formula & space group & case & functional & remark & result \\
\hline
Mg4ZnO5 & - & (100) slab, film thickness ~13 Å, {211}-oriented with respect to the parent cubic axes & HSE06@PBE & - & calculated E_g^dir 1.776 eV \\
manganese sulfide & R-3m & N_{S} center, on 1 of 14 sublattice sites & DFT (LDA) & doubtful: it includes the strain energy of another functional's geometry & ΔE_sub 0.47 eV \\
BiSbScFeO6 & R3 & - & DFT (PBEsol) & - & reciprocal of the direction-averaged inverse hole effective mass 6.223 m₀; max. atomic spin moment m_s 3.914 μB; ΔE_mix vs. R3 Bi2ScFeO6 and R3 Sb2ScFeO6 -1.319 meV atom⁻¹ \\
WMo3S2Se6 & Cm & V_{Se}^0 center (site 5 of 6), 24-site supercell, all Δμ = 0 relative to the elemental phases & optB88-vdW & doubtful: it includes the strain energy of another functional's geometry & defect formation energy 2.82 eV \\
PdNiGe2 & Pmn21 & - & DFT (PBEsol) & - & atomic volume 14.6 Å^3/atom \\
AlGaO3 & R3c & Al_{Ga}^0 center, 40-site supercell, all Δμ = 0 relative to the elemental phases & DFT (LDA) & - & defect formation energy -3.02 eV \\
ScNbCo2Sb2 & R3m & (11-20) surface, 4.2 Å film & DFT (PBE) & doubtful: it includes the strain energy of another functional's geometry & γ_surf 1.52 J m-2 \\
ScNbGa2Sb2 (010) surface & Amm2 & t_film = 5.9 Å & DFT (PBEsol) & doubtful & near-Fermi-level density of states (DOS, window half-width ≈ 0.2 eV) 0.640 states/eV per atom \\
IrCu5Al4 (010) surface & C2/m & t_film = 8.0 Å & DFT (PBEsol) & - & near-Fermi-level density of states (DOS, window half-width ≈ 0.2 eV) 0.438 states/eV per atom \\
Sr3AlN3 & P63/m & - & DFT (PBEsol) & - & ΔE_f -0.92 eV per atom \\
HfZrGe2O8 & I-4 & V_{Ge}^0 center (site 1 of 2), 24 atoms/cell & DFT (PBE) & - & total magnetic moment per cell 4 μB; max. atomic spin moment m_s 0.720 μB \\
Ga5AlN6 & P3m1 & - & RPBE & - & calculated widest band gap in the vicinity of the Fermi level 1.767 eV; calculated energy gap between occupied and unoccupied states 1.767 eV \\
TlBiTe2 & R-3m & (11-20) surface, 4.5 Å film & DFT (PBEsol) & - & calculated energy band gap 0.95 eV \\
Cs4PdNiSb4 (010) surface & C2/m & t_film = 15.1 Å & DFT (PBE) & doubtful: it includes the strain energy of another functional's geometry & γ_surf 0.13 J m-2 \\
Fe2Co3 (001) surface & C2/m & t_film = 7.9 Å & DFT (PBEsol) & - & average nearest-neighbour interatomic distance 2.364 Å; distance between the top and bottom atomic planes of the slab 6.715 Å; minimum interatomic distance 2.306 Å \\
YSc5N6 (100) surface & C2/m & t_film = 6.9 Å & DFT (r2SCAN) & doubtful: it includes the strain energy of another functional's geometry & γ_surf 1.53 J m-2 \\